Simulation summary

AuNiZr in Pnma | r2SCAN | surface energy weighted by Wulff facet area fractions: 1.68 J m-2 | Wulff area ratio A_{hkl}/A_total for the dominant form: 24 % | Wulff shape flatness: 1.08 | elongation of the Wulff shape: 1.05 | sphericity (Wulff construction): 0.95 | energy of formation for a particle 5 nanometres in size: -0.281 eV/atom
Ti15Pb8GeO48 in Cm | B3LYP | theoretical band gap Eg: 2.5 eV
Zn4Ir in I4/m | PBEsol | G: 53 GPa | Young's modulus: 142 GPa
Zr3Si in P4_2/n, compare: mixture | RPBE | volume calculated with the RPBE functional: 21.06 Å³ per atom | RPBE formation energy: -0.563 eV/atom; vs experimental value: formation enthalpy -52 kcal/mol (single crystal, 298.15 K)